DFT results

compound, case, method, remark, result
"near-interfacial V_O defect with one N atom added, a-SiO2 on a-InGaZnO4", 3.1 Å from interface 2 on the amorphous InGaZnO4 side, HISS, one site in one model; a metastable level in HSE06; the same calculation in HSE06 missed its lab check, (+2/+1) charge transition level above the VBM of amorphous InGaZnO4 1.89 eV; (+1/0) charge transition level above the VBM of amorphous InGaZnO4 2.12 eV; (0/-1) charge transition level above the VBM of amorphous InGaZnO4 2.52 eV
Ga substituting for Hf near the a-HfO2/a-InGaZnO4 interface, "a-HfO2 side, 2.0 Å from interface 2, site with 6 O nearest neighbors", TASK, one site in one model; a metastable level in HSE06; the glass itself may hold the carrier; involves a charge at which the stack's own anions bond to each other; not converged with the cell's size; the same calculation in HSE06 missed its lab check, (+1/0) charge transition level above the VBM of amorphous InGaZnO4 0.76 eV